m-ZrO2, Ti incorporated on the Zr sublattice, charge -2, spin 1, about C1 symmetry, nucleus: Zr with 7 O at 1.98 to 2.32 Å, 3.93 Å from the atom with the most spin by hybrid DFT (HSE06) (remark: hardly checked against measurements for such a metal; the isotropic part is numerically unsure by about 3 MHz; the isotropic part lacks core polarization) → zirconium-91 principal hyperfine coupling (smallest in magnitude) 0.82 MHz, A(⁹¹Zr) principal value (middle in magnitude) 1.09 MHz, largest-magnitude principal value of the ⁹¹Zr hyperfine tensor 2.06 MHz